According to hybrid DFT (HSE06), tungsten on the indium site (W_In) in amorphous InGaZnO4 (remark: this method failed its lab check; a learned potential made the glass; often metastable) has a site-to-site standard deviation of the ε(+2/+1) transition level relative to the valence band maximum of 0.34 eV and a site-to-site standard deviation of the ε(+3/+1) transition level relative to the valence band maximum of 0.21 eV.
At the r2SCAN+rVV10 level, amorphous Si35.8Sr2.3O37.7N24.1 (remark: a learned potential made the glass) shows a density of 2.765 g/cm³, an E-modulus of 124.624 GPa, a cation coordination number (mean) of 4.180, a mean nearest-neighbour bond distance of 1.783 Å and a formation energy relative to the pure elements of -2.151 eV per atom.